{"compound": "Al1 Au1 Hg2 Se4", "space_group": "I-42m", "method": "r²SCANh", "total magnetic moment per atom [μB per atom]": 0.00}
{"compound": "ordered MgTe₀.₇₅Se₀.₂₅", "space_group": "Pmn2₁", "method": "HSE06", "computed minimum direct band gap [eV]": 3.32, "computed SOC-corrected band gap [eV]": 3.07}
{"compound": "Cu16 Ge7 Mg8 Pt1 Te32", "space_group": "I-42m", "method": "r²SCAN+rVV10", "volume per atom [A^3/atom]": 27.9}
{"compound": "Sr14Fe14O39", "space_group": "P1", "method": "r²SCAN+U", "modulus of rigidity [GPa]": 78, "Young's modulus [GPa]": 197}
{"compound": "Pd1 Si1 Zr1(210) surface", "space_group": "Pnma", "method": "PBEsol", "γ_surf [J/m2]": 2.01}
{"compound": "Pd6 Sc1 Sn1", "space_group": "P4/mmm", "method": "r²SCAN", "computed E_gap [eV]": 0.00}
{"compound": "ilmenite-type ZnTiO3", "space_group": "R-3", "system": "(10-14) surface, against: water", "method": "r²SCAN+rVV10", "ionization energy (IE) calculated with a semilocal XC functional [eV]": 7.53, "electron affinity (semilocal DFT) [eV]": 4.06}
{"compound": "Cu1 S3 Sr1 Y1", "space_group": "Pnma", "method": "r²SCAN", "total magnetic moment per atom [μB per atom]": 0.00}
{"compound": "MgSbF5", "space_group": "C2/c", "system": "(010) surface", "method": "band alignment in G0W0 (on r²SCAN's bands)", "remark": "about 0.7 eV less on a face of like energy", "G0W0 ionization potential [eV]": 10.12, "EA (G0W0, most stable surface) [eV]": 2.04}
{"compound": "Ge2 Mn1 Se4", "space_group": "R-3m", "method": "r²SCAN+rVV10", "energy cost of exfoliation per unit area (ΔE_exf) [meV/Å²]": 21.16}
{"compound": "ordered Mg₀.₇₅Zn₀.₂₅Te", "space_group": "P-43m", "method": "the study of doping limits (r²SCAN+rVV10, against HSE06's band edges)", "E_C − E_F at the n-type doping limit [eV]": 0.28}
{"compound": "Hg1 Pr4 Se3", "space_group": "I4/mmm", "method": "r²SCAN+rVV10", "volume per atom [A^3/atom]": 28.1}